formula  space group  case  theory  distance between the Rh-Si neighbours that the load stretches most (at 12.5% tensile strain) [Å]  distance between the Rh-Si neighbours that the load stretches most (at 15% tensile strain) [Å]  distance between the Rh-Si neighbours that the load stretches most (at 17.5% tensile strain) [Å]  distance between the Rh-Si neighbours that the load stretches most (at 20% tensile strain) [Å]  distance between the Rh-Si neighbours that the load stretches most (at 22.5% tensile strain) [Å]
Rh2Si  Pnma  Co2Si-type structure, axes b < a < c, in tension along [001], other stresses relaxed  DFT (r2SCAN)  2.902  3.033  3.127  3.199  3.263